Simulation summary

Within transition-state theory on HSE06-D3(BJ)//r2SCAN+rVV10, the reaction SbH3(g) → SbH2* + H* (dissociative adsorption) at two bonded surface atoms (bare Si and bare Si) on H-covered Si(110) surface, apart from the reacting sites (1.25 nm² simulation cell) (remark: r2SCAN+rVV10 missed its lab check on barriers) is found to have a common logarithm of the rate constant in s⁻¹ for the adsorbed reactant to cross the barrier at 1000 °C of 11.6.
Within transition-state theory on HSE06-D3(BJ)//r2SCAN+rVV10, the etch step (*O)3SiF + HF(g) + H2O(g) → (*O)2SiF2 + *OH + H2O(g) (HF breaking the Si-O back bond, with H2O as the proton's relay) on α-cristobalite SiO<sub>2</sub>(101) with a surface fluorine density of 4.9 nm⁻² (lateral cell size: 1.63 nm²) (remark: r2SCAN+rVV10 missed its lab check on barriers; a lower path may exist) is found to have a log10 of the rate constant in s⁻¹ for passage from the adsorbed state through the TS at 25 °C of -5.6, a log10 of the rate constant in s⁻¹ for passage from the adsorbed state through the TS at 250 °C of 1.5 and a log10 of the rate constant in s⁻¹ for passage from the adsorbed state through the TS at 600 °C of 5.1.